| Compound | System | Method | Remark | Result |
|---|---|---|---|---|
| rutile TiO₂ with 2 Ti replaced by Al and 1 oxygen vacancy in a supercell of 8 formula units | most stable candidate in the search, +1% biaxially strained (001) layer with Cm symmetry, rutile prototype axes with b ≥ a | PBEsol | not checked against measurements; undoped rutile TiO2 comes out much too soft; includes local shifts around the defects | average polar shift of Ti in the a direction 0.049 Å; site-averaged Ti polar displacement δb 0.049 Å; average polar displacement of Ti along c 0.044 Å; ionic dipole moment per unit volume from formal charges 14.7 μC cm⁻² |
| rutile-phase TiO₂ | (111) film biaxially strained by +2%, C2 structure, indexed on the parent rutile cell with a ≤ b | PBEsol | not checked against measurements; functionals give different space groups; undoped rutile TiO2 comes out much too soft | average polar shift of Ti in the a direction 0.001 Å; site-averaged Ti polar displacement δb 0.001 Å; average polar displacement of Ti along c 0.000 Å; ionic dipole moment per unit volume from formal charges 0.3 μC cm⁻² |
| anatase cell of 12 TiO₂ units in which scandium replaces 2 of the titanium atoms and 1 oxygen atom is missing | space group P1, fully optimized lattice, most stable atomic arrangement found, axes referred to ideal anatase with a ≤ b | r2SCAN+rVV10 | not checked against measurements; includes local shifts around the defects | average polar shift of Ti in the a direction 0.009 Å; site-averaged Ti polar displacement δb 0.008 Å; average polar displacement of Ti along c 0.012 Å |
| TiO₂:Al,Ta (rutile, 1 Al_Ti + 1 Ta_Ti in 8 f.u.) | most stable candidate in the search, -2% biaxially strained (001) layer with Cm symmetry, rutile prototype axes with b ≥ a | PBEsol | not checked against measurements; undoped rutile TiO2 comes out much too soft; includes local shifts around the defects | average polar shift of Ti in the a direction 0.017 Å; site-averaged Ti polar displacement δb 0.017 Å; average polar displacement of Ti along c 0.036 Å |
| perovskite SrTiO3 with 1 Hf for Ti in 4 formula units | (001) film clamped to the lattice of LaNiO3, space group P4, pseudocubic axes a ≤ b | PBEsol | not checked against measurements; for one orientation of the dopants; omits the quantum motion that keeps real SrTiO3 non-polar; includes local shifts around the defects | average polar shift of Ti in the a direction 0.000 Å; site-averaged Ti polar displacement δb 0.000 Å; average polar displacement of Ti along c 0.134 Å |
| rutile TiO2 with 1 Te for Ti in 8 formula units | stress-free, space group Cm, the ideal rutile cell's axes a ≤ b | PBEsol | not checked against measurements; functionals disagree on whether it's polar; undoped rutile TiO2 comes out much too soft; includes local shifts around the defects | average polar shift of Ti in the a direction 0.000 Å; site-averaged Ti polar displacement δb 0.000 Å; average polar displacement of Ti along c 0.007 Å |
| Ruddlesden-Popper Sr3Ti2O7 with 2 Ca for Sr in 2 formula units | lowest arrangement found, stress-free, space group Cc, the ideal Ruddlesden-Popper cell's axes a ≤ b | LDA | not checked against measurements; includes local shifts around the defects | average polar shift of Ti in the a direction 0.037 Å; site-averaged Ti polar displacement δb 0.037 Å; average polar displacement of Ti along c 0.007 Å |
| perovskite CaTiO3 with 1 Sc for Ti and 1 F for O in 8 formula units | lowest arrangement found, stress-free, space group P1, pseudocubic axes a ≤ b ≤ c | r2SCAN+rVV10 | not checked against measurements; functionals disagree on how polar it is; includes local shifts around the defects | average polar shift of Ti in the a direction 0.023 Å; site-averaged Ti polar displacement δb 0.022 Å; average polar displacement of Ti along c 0.020 Å |
| anatase TiO2 with 1 Sn for Ti in 8 formula units | (101) film at +2% biaxial strain, space group Cm, the ideal anatase cell's axes | PBEsol | not checked against measurements; includes local shifts around the defects | average polar shift of Ti in the a direction 0.005 Å; site-averaged Ti polar displacement δb 0.000 Å; average polar displacement of Ti along c 0.005 Å; ionic dipole moment per unit volume from formal charges 1.1 μC cm⁻² |
| Sn-substituted perovskite SrTiO₃ (1 Sn on Ti sites per 8 formula units) | stress-free, space group R3, pseudocubic axes a ≤ b ≤ c | PBEsol | not checked against measurements; omits the quantum motion that keeps real SrTiO3 non-polar; includes local shifts around the defects | average polar shift of Ti in the a direction 0.057 Å; site-averaged Ti polar displacement δb 0.057 Å; average polar displacement of Ti along c 0.057 Å |
| Ba-substituted perovskite SrTiO₃ (3 Ba on Sr sites per 4 formula units) | lowest arrangement found, (001) film at 0% biaxial strain, space group Pm, pseudocubic axes a ≤ b | LDA | not checked against measurements; for one orientation of the dopants; omits the quantum motion that keeps real SrTiO3 non-polar; includes local shifts around the defects | average polar shift of Ti in the a direction 0.064 Å; site-averaged Ti polar displacement δb 0.064 Å; average polar displacement of Ti along c 0.060 Å |
| rutile TiO₂ with 2 Ti replaced by La and 1 oxygen vacancy in a supercell of 8 formula units | (110) film at a biaxial strain of +2%, lowest-energy atomic arrangement found, space group P1, ideal rutile basis with a ≤ b | PBEsol | not checked against measurements; the rutile cell is partly reconstructed; for one orientation of the dopants; undoped rutile TiO2 comes out much too soft; includes local shifts around the defects | average polar shift of Ti in the a direction 0.032 Å; site-averaged Ti polar displacement δb 0.028 Å; average polar displacement of Ti along c 0.056 Å; ionic dipole moment per unit volume from formal charges 9.1 μC cm⁻² |